A neutral Se-on-Sn antisite in LaSnSe (I4/mmm) (30-atom cell, from the pure elements) was studied in PET-OMAD-S (machine-learned potential), where its defect formation enthalpy ΔHf equals -0.93 eV.
Nb3CN2 (P21) was studied in PBEsol (remark: doubtful: it relaxed to a cell whose proportions differ from the given one's by over 8%), where its formation enthalpy equals -1.08 eV per atom.